Computed values

crystal, space group, method, remark, ΔH_mix relative to W2S3Te (Cm) and W2Se3Te (Cm) [meV per atom]
W2SeS2Te, "P1, no. 1", LDA, doubtful: it includes the strain energy of another functional's geometry, 5.802